DFT results

1. BF₂ [P4₂/mnm]: rev-vdW-DF2 (remark: doubtful: two programs disagree under rev-vdW-DF2) mean density of states in a window of roughly ±0.2 eV centred on EF 0.764 states/eV per atom
2. intermetallic Nb₃Ta₂Mo₂ [R3̄m], same cell size and shape as Nb₃Ru₂Mo₂: PBEsol mean density of states in a window of roughly ±0.2 eV centred on EF 0.821 states/eV per atom, Voigt–Reuss–Hill shear modulus 79.34 GPa, Hill-averaged Young's modulus 217.9 GPa, elastic modulus C11 381.7 GPa, elastic modulus C12 239.2 GPa, elastic modulus C13 241.5 GPa
3. tantalum tungsten germanide Ta₂WGe₂ [P4/mbm]: PBEsol mean density of states in a window of roughly ±0.2 eV centred on EF 0.545 states/eV per atom, Voigt–Reuss–Hill shear modulus 105.0 GPa, Hill-averaged Young's modulus 271.6 GPa, elastic modulus C11 349.4 GPa, elastic modulus C12 166.9 GPa, elastic modulus C13 165.6 GPa
4. intermetallic HfNi₆Zn [P6̄m2]: HSE06 mean density of states in a window of roughly ±0.2 eV centred on EF 0.239 states/eV per atom, DOS spin polarization near EF -8.73 %, maximum site-projected spin moment 0.373 μB